DFT results

aluminum [Fm-3m], random distribution of W on the Al sublattice, concentration of 5.8 per 100 host sites, no thermal vibrations, isotropic average | PBEsol + Kubo-Greenwood | residual resistivity 42.8 μΩ cm | residual resistivity per defect concentration 7.4 μΩ cm per % of sites